## Ga<sub>4</sub>Rh<sub>5</sub>Sr<sub>2</sub> (space group Fmmm)
DFT-r2SCAN results
shear elastic modulus: 44.2 GPa
tensile modulus: 116 GPa
lateral contraction ratio ν: 0.32
ρ<sub>calc</sub>: 7.71 g/cm³
bulk modulus −V(∂P/∂V): 103 GPa
universal anisotropy index (5G_V/G<sub>R</sub> + K<sub>V</sub>/K<sub>R</sub> − 6): 0.39